Ge2BiSb3Te8 (Pm) by MACE-MPA-0 (machine-learned potential) (remark: doubtful: it includes the strain energy of another functional's geometry) → enthalpy of mixing ΔH_mix from the R-3m end members GeBi2Te4 and GeSb2Te4 1.517 meV per atom
Ge2Bi3SbTe8 (Pm) by optB88-vdW (remark: doubtful: it includes the strain energy of another functional's geometry) → enthalpy of mixing ΔH_mix from the R-3m end members GeBi2Te4 and GeSb2Te4 0.214 meV per atom